Computed values

ωB97M-V//ωB97X-D3(BJ) gives the gas-phase dissociative electron attachment e⁻ + Sc(OEt)3 → Sc(OEt)2⁻ + OEt (remark: not checked against measurements; a structure keeps a stray imaginary mode) a 0 K thermochemical threshold energy of 4.15 eV. B2GP-PLYP-D3(BJ)//ωB97X-D3(BJ) gives the gas-phase ion-pair formation e⁻ + Ta(CH2SiMe3)Cl4 → Ta(CH2SiMe3)Cl3⁺ + Cl⁻ + e⁻ (remark: not checked against measurements) a 0 K thermochemical threshold energy of 6.80 eV.